formula & symmetry & case & theory & remark & result \\
\hline
clean (110) surface of tungsten & - & reaction Hf(NEtMe)4 → C12H31HfN4* + H* (by C-H scission; Hf(NEtMe)4 = tetrakis(ethylmethylamido)hafnium) at a full inhibitor layer of butanal (bound by butanal → C4H7O* + ½ H2; 4.0 per nm²), supercell area of 1.48 nm² & r2SCAN+rVV10 & not checked against measurements; an unconfirmed saddle & saddle-point energy relative to the isolated reactants 1.29 eV; E$_a$ from the adsorbed state 2.04 eV; shift of the transition-state energy by the inhibitor, inhibited less uninhibited surface, each at its best site 4.70 eV \\
the gas-phase reaction WO2I2 → WOI2 + O & - & - & ωB97M-V//PBE0-D3(BJ) & not checked against measurements; unsure, as CCSD(T) disagrees & bond dissociation enthalpy at 298 K 645.6 kJ mol⁻¹; Δ$_r$G (298 K, 1 bar) 599 kJ mol⁻¹; Δ$_r$G (500 K, 1 bar) 567 kJ mol⁻¹; Δ$_r$G (700 K, 1 bar) 536 kJ mol⁻¹ \\
3C-SiC & F-43m & Sb on Si's site, charge +1 & r2SCAN + T-matrix & not checked against measurements; the defect's scattering is probably a little low; a weak resonance can come from the cell's size & phonon-scattering resonance frequency f$_{res}$ 4.9 THz \\
Ti(C2H5)I3* decomposition to TiI3* + C2H5* on an Al-terminated γ-TiAl(110) slab & - & - & optB88-vdW//rev-vdW-DF2 & this method puts whole depositions too far uphill & reaction energy E$_{rxn}$, non-interacting separate adsorbates 0.11 eV \\
CoSi2 & Fm-3m & free-standing 3.07 nm thick (111) film, 30 atomic layers, both faces Si-terminated and cut 0.77 Å above the next Co layer & PBEsol on rescaled r2SCAN geometries & not checked against measurements & per-atom excess energy E$_{exc}$ vs. bulk (0 K) 0.088 eV atom⁻¹; excess energy per unit nominal surface area at 0 K 1.73 J m-2 \\
Cd-substituted wurtzite ZnO (25% cation-site substitution) & - & (0001) film, +2% epitaxial strain, one Zn$_{36}$Cd$_{12}$O$_{48}$ SQS supercell, single-domain state & DFT-LDA & not checked against measurements; the gap is narrow, which makes responses unsure & elastic constant C$_{11}$ 194 GPa; elastic constant C$_{12}$ 123 GPa; elastic constant C$_{13}$ 110 GPa; elastic constant C$_{33}$ 161 GPa; elastic constant C$_{44}$ 35 GPa \\
clean monoclinic HfO$_2$($\bar{1}$11) slab & - & surface Hf atom (bonded to H and 6 O; 0.8 Å below the adsorbate-free surface's top heavy atom) beside reacted SiH4 (split into SiH3 (on O) and H (on Hf)), θ = 0.76 nm⁻² & r2SCAN ΔSCF on r2SCAN+rVV10 geometries & its lab check passed, but had no case like this; other products may be lower; less sure for a transition metal in a compound & ΔBE(Hf 4f7/2) vs. the substrate peak -0.45 eV; ΔBE_initial(Hf 4f7/2) vs. substrate peak -0.53 eV; final-state contribution to the Hf 4f7/2 core-level shift relative to the substrate peak 0.08 eV \\
gaseous MnCp(NH2)⁻ & - & quintet, anion of: amido(cyclopentadienyl)manganese & PBE0-D3(BJ)//ωB97X-D3(BJ) & - & electronic energy of the septet state with respect to the quintet state 0.23 eV \\
α-AlF$_3$(01$\bar{1}$2) at its fivefold-coordinated site & - & ligand transfer F* + GaCl3 → Cl* + GaFCl2, which hands Cl to a top Al atom (originally bonded to 5 F), cell area 1.92 nm² & RPBE//r2SCAN+rVV10 & not checked against measurements; the ligand ends on another atom & energy change of reaction, separated reactants to products after desorption 0.75 eV \\
gas-phase reaction Ge(tBu)4 → Ge(tBu)3 + tBu & - & - & PBE0-D3(BJ) & - & bond dissociation enthalpy at 298 K 240.1 kJ mol⁻¹; ΔS$_{rxn}$ at 298 K and 1 bar 251 J/(mol K) \\
reduced-density amorphous InGaZnO$_4$ (ρ = 5.53 g cm⁻³) & - & Ga atom (bonded to 4 O; to 5 O without the defect; 3.08 Å from the defect) at an O vacancy holding one H (charge -1; as H on metal; the missing O was bonded to 2 In and 1 Ga; nearest metals In at 1.4 Å, In at 2.1 Å, Ga at 2.7 Å, Ga at 3.2 Å and Zn at 3.2 Å) & r2SCAN meta-GGA & not checked against measurements; a learned potential made the glass; it may ionize in a larger cell; metals trap two of the electrons, and in HSE06 such forms are almost never as stable as charge +1; without the cell's charged background, about 0.2 eV higher per unit of positive charge; with the core hole its sign may differ & Ga 1s XPS binding energy shift (initial-state approximation) referenced to the mean of all Ga sites in the defect-free film -0.59 eV; Ga 1s BE shift (initial state only, same atom, defective minus pristine) 0.05 eV \\
Al(C2H5)2Br adsorbed on Al/Sc-terminated Al3Sc(111) & - & - & optB88-vdW//rev-vdW-DF2 & the same calculation in rev-vdW-DF2 missed its lab check on binding energies; some starts fell apart, so it may be short-lived & harmonic-oscillator adsorption free energy at 10 Pa, 200 °C -0.49 eV; harmonic-oscillator adsorption free energy at 10 Pa, 300 °C -0.22 eV; harmonic-oscillator adsorption free energy at 10 Pa, 400 °C 0.05 eV \\
polar Pca2_1 Hf$_{0.5}$Zr$_{0.5}$O$_2$(001) slab between the Ti faces of two TiN(111) electrodes shorted together & - & 8 cation planes thick, ordered alloy, rock-salt TiN strained to fit the film, abrupt single-domain model, polarization counted from cubic fluorite, polarized from bottom to top, with one O vacancy in the outermost layer at the top interface, one per 79 Å², neutral cell, planes counted from the interface that the polarization points away from & r2SCAN+rVV10 & not checked against measurements; the film became distorted at an interface & layer-averaged cation Bader charge (cation layer 7) 2.54 e; layer-averaged cation Bader charge (cation layer 8) 1.85 e \\
silicon (100)-(2×1) with a single chlorine on each dimer atom & - & etch step (*Ge)SiCl3 + Cl(g) → *Ge• + SiCl4(g) (Cl• breaking the last Si-Ge back bond, from the Si side; once the site has reacted with 2 Cl2; Ge in place of two of the site's Si neighbours), cell area 1.18 nm² & r2SCAN+rVV10 & includes the strain of a crowded layer & zero-point energy contribution to the activation energy from the adsorbed state -0.01 eV \\
anatase TiO$_2$ co-doped with 1 Al and 1 Sb on Ti sites per 8 formula units & - & most stable ordering identified (P$\bar{4}$2m), optimized at zero stress & r2SCAN+rVV10 & not checked against measurements & mean Ti–X distance (X = bonded atom) 1.945 Å; shortest nearest-neighbour bond length at Ti sites 1.886 Å; Ti effective coordination number 5.9; max. Ti displacement from ideal site 0.06 Å; mean Al–X distance (X = bonded atom) 1.903 Å; shortest nearest-neighbour bond length at Al sites 1.889 Å \\
single layer of Ga$_2$Se$_3$ adopting an α-In$_2$Se$_3$-type lattice & - & at +2% biaxial strain, uniform polarization reversal at fixed lattice, starting with the fourfold metal below and sixfold above, s is the path length over all atoms & r2SCAN+rVV10 & not checked against measurements & energy relative to the start at s = 2.04 Å -0.4 meV per 5-atom cell; energy relative to the start at s = 2.33 Å -3.1 meV per 5-atom cell \\